| crystal | symmetry | system | functional | remark | defect formation enthalpy ΔHf [eV] |
|---|---|---|---|---|---|
| Ba5Bi2O2 | P4/mmm | neutral H_i defect, 36-atom host supercell, chemical potentials taken from the elemental phases | vdW-DF2 | doubtful: it includes the strain energy of another functional's geometry | 1.03 |
| ZrTi3Pd12 | P4/mmm | neutral V_Pd defect (site 4 of 5), 32-atom host supercell, chemical potentials taken from the elemental phases | DFT-PBEsol | - | 2.32 |